First-principles data

| crystal | symmetry | case | functional | remark | result |
|---|---|---|---|---|---|
| Hf8C3N3 | C2/m, no. 12 | - | r2SCAN | - | near-Fermi-level density of states (DOS, window half-width ≈ 0.4 eV) 0.424 states/eV per atom |
| Nb2W3S5Se5 | Cm, no. 8 | - | PBE+D3(BJ) | - | near-Fermi-level density of states (DOS, window half-width ≈ 0.4 eV) 0.330 states/eV per atom |
| Mn2FePdNi12 | Pmmm, no. 47 | - | PBEsol | - | near-Fermi-level density of states (DOS, window half-width ≈ 0.4 eV) 1.155 states/eV per atom; electron spin polarization in an energy window around EF -25.19 %; maximum spin magnetic moment on a single atom 3.139 μB |
| MoTeO6 | Pmn21, no. 31 | - | PBE | doubtful | near-Fermi-level density of states (DOS, window half-width ≈ 0.4 eV) 0.187 states/eV per atom |
| Ti3Nb2VN6 | Amm2, no. 38 | - | TPSS | - | near-Fermi-level density of states (DOS, window half-width ≈ 0.4 eV) 0.460 states/eV per atom |
| zeta-FeZn13 | - | - | LDA | - | near-Fermi-level density of states (DOS, window half-width ≈ 0.4 eV) 0.307 states/eV per atom; electron spin polarization in an energy window around EF -9.81 %; maximum spin magnetic moment on a single atom 0.527 μB |
| Ti2Fe3Ga | P63/mmc, no. 194 | constrained to the Zr2Fe3Ga lattice | PBE | doubtful | near-Fermi-level density of states (DOS, window half-width ≈ 0.4 eV) 0.819 states/eV per atom; electron spin polarization in an energy window around EF -5.58 %; maximum spin magnetic moment on a single atom 1.912 μB |
| Nb6SiC2N3 | Amm2, no. 38 | +0.8% uniaxial strain parallel to [001] | r2SCAN | - | near-Fermi-level density of states (DOS, window half-width ≈ 0.4 eV) 0.484 states/eV per atom; E_strain 0.533 meV per atom; uniaxial stress σ (positive in tension) 2.105 GPa |
| MoRe3S4Te4 | R3m | -3% biaxial strain in the (0001) plane | LDA+SOC | - | near-Fermi-level density of states (DOS, window half-width ≈ 0.4 eV) 0.229 states/eV per atom |
| ZrTi2MoSi8 | C222, no. 21 | -3.6% uniaxial strain parallel to [001] | PW91 | - | near-Fermi-level density of states (DOS, window half-width ≈ 0.4 eV) 0.361 states/eV per atom |
| rhombohedral Bi | R-3m | - | r2SCAN | doubtful | near-Fermi-level density of states (DOS, window half-width ≈ 0.4 eV) 0.113 states/eV per atom |
| TiRuNi2Si8 | P2/m, no. 10 | at a pressure of 2 GPa | PBEsol | - | near-Fermi-level density of states (DOS, window half-width ≈ 0.4 eV) 0.318 states/eV per atom |
| W2V2Se3Te5 | P3m1, no. 156 | spin-unpolarized | PBE | doubtful | near-Fermi-level density of states (DOS, window half-width ≈ 0.4 eV) 0.495 states/eV per atom |
| CoNi3Si8 | Pm-3m, no. 221 | - | PW91 | doubtful | near-Fermi-level density of states (DOS, window half-width ≈ 0.4 eV) 0.185 states/eV per atom |
| diplatinum silicide | Pnma, no. 62 | - | BLYP | - | near-Fermi-level density of states (DOS, window half-width ≈ 0.4 eV) 0.152 states/eV per atom |
| Rh3PtNi2Al6 | P4mm, no. 99 | -2.25% (001) biaxial strain, out-of-plane dimension fixed | r2SCAN | - | near-Fermi-level density of states (DOS, window half-width ≈ 0.4 eV) 0.341 states/eV per atom; E_strain 17.93 meV per atom; mean in-plane stress (negative in compression) -10.42 GPa |
| ZrNbN2 | Imma, no. 74 | - | PBEsol | - | near-Fermi-level density of states (DOS, window half-width ≈ 0.4 eV) 0.383 states/eV per atom |
| Mo3Ti4N7 | C2/m, no. 12 | constrained to the Zr3Ti4N7 lattice | optB86b-vdW | - | near-Fermi-level density of states (DOS, window half-width ≈ 0.4 eV) 0.446 states/eV per atom |
| Hf4Zr2C3N3 | Cm, no. 8 | (010) plane strained biaxially by +2.4% | PBE | - | near-Fermi-level density of states (DOS, window half-width ≈ 0.4 eV) 0.240 states/eV per atom; E_strain 22.25 meV per atom; mean in-plane stress (negative in compression) 11.50 GPa |
| Be12Ni | I4/mmm, no. 139 | - | PW91 | doubtful: the average over energy may be far from the value at the Fermi level itself, and can even change the other way | near-Fermi-level density of states (DOS, window half-width ≈ 0.4 eV) 0.168 states/eV per atom |
| W4Mo2Ir3Ag3 | Pm, no. 6 | (001) plane strained biaxially by -3% | optB88-vdW | - | near-Fermi-level density of states (DOS, window half-width ≈ 0.4 eV) 0.648 states/eV per atom |
| niobium disulfide | - | sheet | PBE | - | near-Fermi-level density of states (DOS, window half-width ≈ 0.4 eV) 0.518 states/eV per atom; maximum zone-centre vibrational frequency of the computational cell 392.2 1/cm |
| Nb3ZrO8 | Pmm2, no. 25 | - | PBE | doubtful | near-Fermi-level density of states (DOS, window half-width ≈ 0.4 eV) 0.748 states/eV per atom |
| AuGaS2 | P-6m2 | - | PBE+D3 | - | near-Fermi-level density of states (DOS, window half-width ≈ 0.4 eV) 0.440 states/eV per atom |